Task: estimate the r2SCAN result for MgHfCoRh (space group P4mm, #99).
Answer: heat of formation -0.51 eV/atom

Q: What does r2SCAN+rVV10 give for CsNpTe2 (space group P63/mmc, #194)?
A: The heat of formation is -1.45 eV/atom.